Relaxed structures from a DFT study of interstitial Zr at the perfect 60° dislocation in Si (Fd-3m)

They can include metastable forms and reference structures, such as a clean host or a free molecule. Learned potentials proposed many of the starting structures, and made any amorphous part.

The defect in the dipole's cell (Si576Zr, charge +1, net moment 1 μB), relaxed in r2SCAN:
577
Lattice="18.2425 -18.9558 -1.0481 21.6862 18.9558 0.6063 0 0 15.3992" pbc="T T T"
Si 23.806 -0.397 -0.186
Si 25.946 0.452 -0.191
Si 17.596 -2.758 -0.061
Si 19.837 -16.198 0.012
Si 22.12 -15.401 0.023
Si 20.027 -6.724 0.05
Si 22.235 -5.925 0.049
Si 15.453 -3.597 0.007
Si 22.066 -3.561 -0.033
Si 24.269 -2.737 -0.009
Si 15.492 -15.43 0.068
Si 15.637 -13.08 0.136
Si 22.274 -13.033 0.071
Si 17.841 -12.25 0.089
Si 24.546 -12.269 0.111
Si 17.88 -9.892 0.107
Si 24.584 -9.875 0.107
Si 20.089 -9.087 0.082
Si 13.488 -6.837 0.144
Si 26.826 -6.648 0.121
Si 15.625 -5.95 0.086
Si 29.102 -3.305 0.136
Si 11.297 -3.183 0.139
Si 13.532 -9.154 0.175
Si 26.839 -9.073 0.167
Si 29.08 -5.754 0.187
Si 11.335 -9.886 0.343
Si 31.566 -2.627 0.347
Si 10.895 -0.935 0.33
Si 32.252 -0.32 0.446
Si 9.126 -6.146 0.481
Si 38.826 -0.421 0.518
Si 34.527 0.402 0.519
Si 6.914 -6.793 0.605
Si 9.146 -3.861 0.586
Si 34.959 2.737 0.731
Si 5.016 -2.75 0.757
Si 30.8 3.831 0.894
Si 33.023 6.765 0.881
Si 5.454 -0.413 0.969
Si 7.723 0.311 1.037
Si 1.172 0.414 0.977
Si 30.81 6.117 1.001
Si 29.058 0.899 1.139
Si 8.408 2.621 1.133
Si 28.598 9.857 1.143
Si 28.645 3.147 1.335
Si 10.842 3.294 1.342
Si 10.84 5.747 1.296
Si 26.441 6.804 1.339
Si 13.085 9.066 1.316
Si 26.4 9.123 1.309
Si 24.312 13.06 1.35
Si 17.672 5.921 1.433
Si 24.293 5.936 1.396
Si 13.091 6.64 1.359
Si 19.885 6.712 1.431
Si 19.839 9.074 1.402
Si 15.342 9.868 1.377
Si 22.051 9.875 1.377
Si 22.104 12.233 1.397
Si 15.393 12.262 1.379
Si 17.672 13.026 1.416
Si 24.49 15.411 1.423
Si 15.615 2.732 1.494
Si 22.301 2.751 1.541
Si 17.821 3.555 1.513
Si 24.452 3.586 1.475
Si 17.875 15.393 1.48
Si 20.157 16.192 1.485
Si 13.966 -0.454 1.673
Si 20.52 -0.408 1.723
Si 27.183 -0.29 1.748
Si 16.102 0.394 1.661
Si 22.698 0.409 1.729
Si 18.768 -15.398 1.946
Si 18.722 -3.569 1.875
Si 25.522 -3.498 1.934
Si 14.358 -2.805 1.925
Si 20.899 -2.758 1.861
Si 16.533 -16.234 1.97
Si 18.929 -13.038 2.002
Si 21.167 -12.238 1.996
Si 21.209 -9.871 2.005
Si 16.784 -9.1 2.036
Si 23.446 -9.08 2.021
Si 16.719 -6.747 2.011
Si 23.4 -6.701 1.982
Si 18.9 -5.928 1.964
Si 25.634 -5.881 2.019
Si 12.354 -3.913 2.045
Si 27.772 -2.607 1.99
Si 14.574 -12.264 2.068
Si 14.603 -9.929 2.096
Si 27.969 -9.918 2.109
Si 30.226 -6.613 2.134
Si 12.427 -6.195 2.122
Si 32.518 -5.871 2.25
Si 10.232 -9.169 2.306
Si 32.652 -3.486 2.297
Si 31.181 0.705 2.268
Si 10.224 -6.869 2.367
Si 35.012 -2.755 2.353
Si 35.525 -0.425 2.439
Si 8.136 -2.954 2.547
Si 37.794 0.384 2.456
Si 5.87 -5.971 2.553
Si 5.955 -3.645 2.649
Si 33.961 3.612 2.673
Si 10.85 -0.902 2.774
Si 31.758 2.93 2.764
Si 34.055 5.941 2.777
Si 2.218 -0.399 2.898
Si 4.5 0.405 2.937
Si 8.575 -0.672 2.957
Si 4.966 2.744 2.994
Si 29.717 6.813 2.978
Si 29.696 9.118 3.038
Si 7.308 3.467 3.059
Si 7.42 5.858 3.092
Si 27.554 6.029 3.244
Si 9.707 6.603 3.196
Si 11.956 9.909 3.219
Si 25.314 9.923 3.228
Si 12.147 2.629 3.321
Si 14.283 5.884 3.305
Si 16.517 6.7 3.346
Si 23.188 6.727 3.318
Si 16.481 9.08 3.312
Si 23.139 9.079 3.295
Si 18.723 9.862 3.326
Si 18.779 12.229 3.338
Si 25.352 12.25 3.26
Si 21.024 13.028 3.332
Si 25.554 2.799 3.415
Si 14.391 3.5 3.383
Si 21.165 3.56 3.445
Si 27.655 3.7 3.374
Si 21.003 5.918 3.362
Si 21.232 15.387 3.389
Si 23.469 16.218 3.37
Si 12.685 0.31 3.503
Si 18.981 2.755 3.459
Si 17.206 -0.419 3.627
Si 19.367 0.407 3.618
Si 23.907 -0.387 3.675
Si 26.078 0.49 3.672
Si 15.465 -3.602 3.848
Si 22.061 -3.558 3.797
Si 17.606 -2.764 3.788
Si 24.266 -2.741 3.807
Si 19.838 -16.194 3.857
Si 15.477 -15.429 3.902
Si 22.117 -15.393 3.869
Si 22.273 -13.028 3.918
Si 17.839 -12.252 3.935
Si 20.087 -9.087 3.926
Si 20.026 -6.723 3.892
Si 15.625 -5.957 3.94
Si 22.234 -5.924 3.888
Si 11.22 -3.002 3.855
Si 15.63 -13.076 3.973
Si 24.544 -12.266 3.956
Si 17.877 -9.893 3.953
Si 24.582 -9.874 3.953
Si 26.837 -9.074 4.012
Si 13.501 -6.878 4.048
Si 26.821 -6.651 3.965
Si 29.072 -5.757 4.023
Si 29.075 -3.311 3.974
Si 13.535 -9.188 4.053
Si 11.331 -9.911 4.198
Si 31.524 -2.626 4.217
Si 32.087 -0.297 4.213
Si 9.135 -6.102 4.319
Si 34.431 0.415 4.327
Si 6.924 -6.766 4.446
Si 9.139 -3.803 4.413
Si 38.842 -0.426 4.36
Si 5.04 -2.751 4.62
Si 34.935 2.74 4.564
Si 33.012 6.737 4.738
Si 1.163 0.421 4.814
Si 30.807 3.766 4.778
Si 5.556 -0.425 4.857
Si 30.8 6.067 4.867
Si 7.895 0.289 4.974
Si 8.441 2.627 4.992
Si 28.601 9.88 4.986
Si 10.846 5.752 5.148
Si 26.429 6.84 5.134
Si 26.398 9.152 5.13
Si 10.858 3.302 5.199
Si 24.293 5.942 5.238
Si 13.095 6.643 5.209
Si 13.087 9.069 5.163
Si 15.342 9.873 5.229
Si 22.052 9.875 5.227
Si 22.107 12.234 5.246
Si 15.391 12.267 5.232
Si 24.319 13.057 5.21
Si 15.604 2.731 5.341
Si 28.726 2.947 5.331
Si 24.438 3.59 5.323
Si 17.669 5.915 5.284
Si 19.884 6.708 5.284
Si 19.839 9.072 5.251
Si 17.674 13.024 5.265
Si 17.89 15.387 5.299
Si 24.504 15.411 5.277
Si 20.165 16.189 5.315
Si 22.29 2.756 5.381
Si 17.818 3.547 5.365
Si 13.834 -0.5 5.496
Si 20.528 -0.409 5.55
Si 15.998 0.381 5.495
Si 22.692 0.413 5.541
Si 18.723 -3.573 5.723
Si 20.897 -2.76 5.699
Si 27.225 -0.298 5.675
Si 16.527 -16.224 5.81
Si 18.767 -15.4 5.792
Si 21.163 -12.244 5.845
Si 23.378 -6.716 5.827
Si 18.907 -5.931 5.812
Si 12.285 -3.744 5.808
Si 25.442 -3.524 5.759
Si 14.366 -2.81 5.762
Si 27.655 -2.636 5.765
Si 18.925 -13.04 5.85
Si 14.593 -12.277 5.923
Si 21.2 -9.877 5.853
Si 16.79 -9.097 5.886
Si 23.435 -9.094 5.867
Si 16.728 -6.743 5.86
Si 12.38 -6.069 5.938
Si 25.606 -5.904 5.859
Si 14.62 -9.953 5.955
Si 27.963 -9.915 5.956
Si 30.217 -6.602 5.975
Si 10.235 -9.152 6.146
Si 32.514 -5.842 6.1
Si 32.733 -3.454 6.131
Si 10.216 -6.849 6.206
Si 35.066 -2.741 6.171
Si 35.514 -0.401 6.242
Si 31.403 0.633 6.242
Si 37.793 0.393 6.28
Si 5.886 -5.965 6.408
Si 8.193 -2.953 6.421
Si 29.114 0.839 6.417
Si 5.994 -3.635 6.513
Si 34.009 3.624 6.538
Si 31.823 2.925 6.645
Si 34.071 5.949 6.631
Si 2.197 -0.394 6.724
Si 4.46 0.417 6.743
Si 4.964 2.748 6.833
Si 29.707 6.836 6.817
Si 8.776 -0.729 6.915
Si 7.307 3.48 6.898
Si 7.417 5.866 6.935
Si 29.699 9.137 6.878
Si 9.706 6.608 7.042
Si 27.58 3.862 7.139
Si 27.506 6.148 7.061
Si 23.144 9.081 7.145
Si 11.954 9.916 7.063
Si 25.33 9.901 7.087
Si 25.368 12.239 7.116
Si 12.149 2.598 7.18
Si 14.388 3.49 7.237
Si 14.281 5.877 7.155
Si 21.011 5.917 7.213
Si 16.514 6.695 7.196
Si 23.197 6.729 7.169
Si 16.482 9.076 7.158
Si 18.723 9.859 7.175
Si 18.781 12.225 7.182
Si 21.023 13.025 7.179
Si 21.232 15.383 7.222
Si 23.459 16.223 7.206
Si 18.986 2.752 7.31
Si 25.545 2.803 7.25
Si 21.171 3.557 7.298
Si 17.205 -0.416 7.442
Si 12.748 0.283 7.425
Si 19.379 0.404 7.448
Si 23.791 -0.398 7.508
Si 25.928 0.459 7.497
Si 22.034 -3.565 7.645
Si 17.604 -2.759 7.633
Si 19.839 -16.2 7.706
Si 22.118 -15.407 7.719
Si 20.02 -6.725 7.745
Si 22.225 -5.929 7.739
Si 15.459 -3.598 7.704
Si 24.225 -2.744 7.65
Si 15.526 -15.402 7.767
Si 15.65 -13.061 7.835
Si 22.266 -13.043 7.769
Si 24.535 -12.287 7.808
Si 17.851 -12.24 7.787
Si 17.882 -9.886 7.804
Si 24.558 -9.902 7.804
Si 20.088 -9.086 7.778
Si 13.489 -6.839 7.843
Si 26.742 -6.709 7.822
Si 15.627 -5.952 7.785
Si 28.958 -5.836 7.836
Si 28.709 -3.39 7.754
Si 11.297 -3.183 7.84
Si 13.532 -9.157 7.874
Si 26.807 -9.113 7.861
Si 11.333 -9.89 8.042
Si 10.895 -0.934 8.03
Si 31.939 -2.517 8.133
Si 9.126 -6.147 8.181
Si 38.839 -0.417 8.204
Si 32.383 -0.224 8.182
Si 34.619 0.476 8.215
Si 6.914 -6.792 8.304
Si 9.145 -3.861 8.288
Si 35.002 2.79 8.435
Si 5.008 -2.749 8.454
Si 30.792 3.822 8.601
Si 33.019 6.76 8.581
Si 5.449 -0.412 8.667
Si 7.72 0.311 8.736
Si 1.18 0.414 8.669
Si 30.805 6.111 8.703
Si 8.406 2.622 8.831
Si 28.597 9.858 8.841
Si 29.065 0.851 8.859
Si 28.643 3.109 9.04
Si 10.842 3.294 9.04
Si 10.839 5.748 8.992
Si 26.44 6.803 9.035
Si 13.094 9.069 8.996
Si 26.4 9.123 9.007
Si 24.312 13.062 9.048
Si 17.674 5.918 9.132
Si 24.292 5.936 9.095
Si 13.091 6.638 9.058
Si 19.886 6.711 9.131
Si 19.839 9.074 9.1
Si 15.349 9.872 9.076
Si 22.051 9.876 9.076
Si 22.105 12.235 9.095
Si 15.4 12.27 9.06
Si 17.686 13.025 9.113
Si 17.931 15.387 9.122
Si 24.479 15.414 9.116
Si 15.616 2.731 9.193
Si 22.298 2.751 9.24
Si 17.823 3.552 9.213
Si 24.449 3.585 9.174
Si 20.197 16.192 9.161
Si 13.968 -0.455 9.373
Si 20.515 -0.409 9.422
Si 27.139 -0.288 9.434
Si 16.104 0.393 9.361
Si 22.69 0.408 9.428
Si 18.785 -15.392 9.647
Si 18.724 -3.568 9.576
Si 25.344 -3.548 9.629
Si 14.365 -2.806 9.624
Si 20.901 -2.758 9.563
Si 16.557 -16.215 9.671
Si 18.931 -13.035 9.702
Si 21.165 -12.244 9.696
Si 21.196 -9.879 9.705
Si 16.787 -9.098 9.736
Si 23.428 -9.1 9.72
Si 16.721 -6.745 9.711
Si 23.358 -6.725 9.683
Si 18.902 -5.928 9.665
Si 25.578 -5.916 9.721
Si 12.359 -3.913 9.744
Si 27.493 -2.643 9.661
Si 14.578 -12.261 9.769
Si 14.604 -9.926 9.796
Si 27.952 -9.919 9.808
Si 30.155 -6.645 9.828
Si 12.429 -6.195 9.821
Zr 30.306 -3.899 9.75
Si 32.573 -5.835 9.945
Si 10.232 -9.17 10.006
Si 33.022 -3.452 10.048
Si 31.205 0.704 9.981
Si 10.225 -6.87 10.066
Si 35.26 -2.712 10.053
Si 35.592 -0.365 10.142
Si 8.13 -2.953 10.246
Si 37.847 0.406 10.158
Si 5.868 -5.969 10.252
Si 5.947 -3.643 10.348
Si 33.968 3.619 10.377
Si 10.848 -0.901 10.474
Si 31.76 2.935 10.471
Si 34.057 5.947 10.478
Si 2.214 -0.398 10.599
Si 4.498 0.404 10.637
Si 8.572 -0.671 10.657
Si 4.963 2.743 10.694
Si 29.715 6.816 10.677
Si 29.695 9.12 10.737
Si 7.307 3.465 10.759
Si 7.416 5.857 10.792
Si 27.552 6.028 10.94
Si 9.708 6.598 10.896
Si 11.967 9.869 10.916
Si 25.312 9.926 10.926
Si 12.147 2.629 11.021
Si 14.284 5.885 11.004
Si 16.519 6.698 11.044
Si 23.188 6.727 11.019
Si 16.485 9.079 11.009
Si 23.138 9.08 10.995
Si 18.726 9.862 11.026
Si 18.785 12.229 11.037
Si 25.35 12.253 10.959
Si 21.028 13.029 11.032
Si 25.547 2.799 11.116
Si 14.391 3.5 11.082
Si 21.166 3.56 11.146
Si 27.648 3.7 11.065
Si 21.003 5.919 11.062
Si 21.229 15.388 11.091
Si 23.466 16.219 11.072
Si 12.684 0.309 11.202
Si 18.983 2.753 11.16
Si 17.207 -0.42 11.329
Si 19.369 0.406 11.321
Si 23.893 -0.389 11.376
Si 26.061 0.489 11.371
Si 22.037 -3.558 11.523
Si 17.613 -2.764 11.494
Si 24.235 -2.743 11.549
Si 19.84 -16.194 11.564
Si 15.497 -15.414 11.604
Si 22.117 -15.397 11.573
Si 22.267 -13.034 11.62
Si 17.845 -12.247 11.637
Si 20.087 -9.087 11.63
Si 20.021 -6.724 11.598
Si 15.628 -5.956 11.641
Si 22.227 -5.925 11.599
Si 15.471 -3.601 11.55
Si 11.219 -3.002 11.553
Si 15.638 -13.066 11.675
Si 24.537 -12.278 11.659
Si 17.879 -9.889 11.656
Si 24.564 -9.892 11.655
Si 26.816 -9.103 11.718
Si 13.503 -6.876 11.749
Si 26.762 -6.693 11.664
Si 28.738 -3.34 11.683
Si 13.538 -9.186 11.754
Si 28.987 -5.819 11.761
Si 11.333 -9.908 11.899
Si 31.767 -2.61 11.876
Si 32.171 -0.281 11.898
Si 9.135 -6.102 12.018
Si 34.481 0.45 12.035
Si 6.923 -6.765 12.145
Si 9.138 -3.803 12.11
Si 38.85 -0.421 12.078
Si 5.033 -2.751 12.323
Si 34.961 2.764 12.267
Si 33.014 6.741 12.44
Si 1.169 0.422 12.523
Si 30.806 3.781 12.475
Si 5.552 -0.425 12.559
Si 30.801 6.079 12.566
Si 7.892 0.289 12.675
Si 8.439 2.627 12.693
Si 28.6 9.882 12.685
Si 26.427 6.843 12.83
Si 26.396 9.155 12.827
Si 10.857 3.301 12.899
Si 10.845 5.752 12.851
Si 24.293 5.941 12.939
Si 13.094 6.64 12.909
Si 13.094 9.069 12.878
Si 15.348 9.871 12.924
Si 22.052 9.876 12.928
Si 22.107 12.236 12.949
Si 15.395 12.267 12.944
Si 24.318 13.058 12.911
Si 15.604 2.731 13.041
Si 28.722 2.97 13.023
Si 24.439 3.588 13.029
Si 17.67 5.915 12.984
Si 19.885 6.709 12.984
Si 19.839 9.073 12.953
Si 17.683 13.023 12.963
Si 24.495 15.413 12.984
Si 20.198 16.192 13.043
Si 22.291 2.756 13.084
Si 17.819 3.547 13.064
Si 17.937 15.381 13.059
Si 13.834 -0.499 13.196
Si 15.998 0.382 13.196
Si 22.694 0.414 13.248
Si 20.53 -0.409 13.257
Si 18.723 -3.572 13.437
Si 20.897 -2.758 13.427
Si 27.224 -0.287 13.368
Si 16.525 -16.226 13.516
Si 18.765 -15.4 13.497
Si 21.164 -12.242 13.549
Si 23.385 -6.71 13.536
Si 18.907 -5.93 13.519
Si 12.284 -3.743 13.506
Si 25.467 -3.515 13.498
Si 14.365 -2.809 13.461
Si 18.926 -13.04 13.554
Si 14.593 -12.277 13.625
Si 21.203 -9.875 13.557
Si 16.79 -9.097 13.588
Si 23.439 -9.089 13.573
Si 16.728 -6.743 13.563
Si 12.38 -6.067 13.637
Si 25.617 -5.895 13.58
Si 27.689 -2.608 13.623
Si 14.621 -9.952 13.657
Si 27.964 -9.917 13.661
Si 30.217 -6.609 13.689
Si 10.236 -9.15 13.846
Si 32.515 -5.861 13.8
Si 32.72 -3.481 13.842
Si 10.216 -6.847 13.906
Si 35.053 -2.747 13.909
Si 31.398 0.638 13.912
Si 35.506 -0.408 13.957
Si 37.787 0.392 13.994
Si 5.886 -5.966 14.108
Si 8.194 -2.953 14.118
Si 29.111 0.863 14.088
Si 5.995 -3.635 14.212
Si 34.008 3.623 14.238
Si 31.823 2.925 14.332
Si 34.072 5.949 14.333
Si 2.197 -0.394 14.434
Si 4.46 0.417 14.449
Si 4.964 2.748 14.538
Si 29.707 6.842 14.517
Si 8.777 -0.729 14.614
Si 7.307 3.48 14.601
Si 7.417 5.866 14.639
Si 29.699 9.141 14.578
Si 9.705 6.606 14.747
Si 27.576 3.879 14.833
Si 27.504 6.162 14.758
Si 23.144 9.081 14.846
Si 11.953 9.911 14.773
Si 25.331 9.9 14.786
Si 25.369 12.238 14.816
Si 12.149 2.598 14.88
Si 14.387 3.49 14.936
Si 14.28 5.877 14.858
Si 21.011 5.917 14.914
Si 16.514 6.696 14.894
Si 23.197 6.729 14.869
Si 16.482 9.077 14.861
Si 18.722 9.86 14.877
Si 18.778 12.227 14.891
Si 21.021 13.026 14.883
Si 23.459 16.222 14.923
Si 18.986 2.754 15.011
Si 25.553 2.8 14.955
Si 21.171 3.558 15
Si 21.232 15.383 14.958
Si 17.204 -0.414 15.143
Si 12.748 0.283 15.124
Si 19.379 0.406 15.151
